[SevenNet-l3i5 (machine-learned potential)] Hf2 La1 Mg3 (P4/mmm): compression modulus = 60 GPa
[PET-MAD-S 1.6 (machine-learned potential)] InGaB2As4 (Cm): compression modulus = 88 GPa
[MACE-MPA-0 (machine-learned potential)] Ti4N2O5 (I4cm): compression modulus = 195 GPa
[BEEF-vdW] La1 Ni1 Pt2 (P4/mmm): compression modulus = 117 GPa
[DFT-PBEsol] Mn1 Nb1 Ni2 (I4/mmm): compression modulus = 210 GPa
[DFT (r2SCAN)] Cr7 V1 (I4/mmm), at 6 GPa: compression modulus = 293 GPa
[DFT (r2SCAN)] Ba3 Ge1 O1 (Pm-3m): compression modulus = 42 GPa
[hybrid DFT (HSE06)] In4 Ni1 (Im-3m): compression modulus = 63 GPa
[rev-vdW-DF2] Nb2 Pd1 (Fmmm): compression modulus = 192 GPa
[PET-MAD-S 1.6 (machine-learned potential)] La4 Pt1 S2 Se1 (Imma), Imma order with 62% unlike pairs: compression modulus = 74 GPa
[SevenNet-0 (machine-learned potential)] SrIn2SnO6 (R-3): compression modulus = 89 GPa
[MACE-MPA-0 (machine-learned potential)] Co2 Mn1 Ni9 (P4/mmm), at 4 GPa: compression modulus = 224 GPa
[SevenNet-l3i5 (machine-learned potential)] Nb6 Ni1 Pt1 (Pm-3): compression modulus = 197 GPa
[hybrid DFT (HSE06)] Cu1 Ge2 Mn1 Sr1 (I-4m2): compression modulus = 66 GPa
[MACE-MPA-0 (machine-learned potential)] C1 N2 Nb2 V1 (P-3m1): compression modulus = 273 GPa
[PET-OMat-S (machine-learned potential)] Co1 Ge2 Ni2 W1 (P4mm): compression modulus = 178 GPa
[EAM (force field)] Fe1 Pd1 Ta3 (Cmme): compression modulus = 170 GPa
[DFT-PBEsol] Cd1 Ga2 S2 Se2 (P1), on the lattice of MnGa2S2Se2: compression modulus = 48 GPa
[DFT (r2SCAN)] ordered MgPbP1.5As0.5 (C2): compression modulus = 52 GPa
[rVV10] Se1 Te1 Zr1 (P-3m1), on the lattice of PdTeSe: compression modulus = 85 GPa
[DFT (r2SCAN)] ordered In0.8Al0.2P0.6As0.4 (I-4m2): compression modulus = 68 GPa
[DFT-PBEsol] Au1 H6 In1 Rb2 (I4/mmm): compression modulus = 24 GPa
[MACE-MPA-0 (machine-learned potential)] Ba1 Ca5 O6 (C2/m): compression modulus = 93 GPa
[DFT-PBEsol] Co2 Mn3 Ni2 Pt1 (Fmmm) (remark: doubtful): compression modulus = 214 GPa
[rev-vdW-DF2] Nb1 S4 W1 (P-6m2): compression modulus = 57 GPa
[DFT (r2SCAN)] ordered In1.5Ga1.5NAs2 (P3m1): compression modulus = 80 GPa
[DFT (r2SCAN)] Hg1 Li1 Pt1 V1 (F-43m): compression modulus = 147 GPa
[PET-MAD-S 1.6+D3(BJ) (machine-learned potential)] Br6 Na2 Pd1 (R-3): compression modulus = 19 GPa
[DFT-PBEsol] In3 S4 (Cmmm), on the lattice of Sc3S4: compression modulus = 110 GPa
[DFT (r2SCAN)] Ge1 Mn1 Ru1 (P63/mmc) (remark: doubtful: the cell is unstable against strain in DFT): compression modulus = 173 GPa
[DFT-PBEsol] N1 O2 Pb1 Ta1 (P4/mmm), on the lattice of BaTaNO2: compression modulus = 187 GPa
[DFT-PBEsol] Ag7 Cu1 (Fm-3m): compression modulus = 122 GPa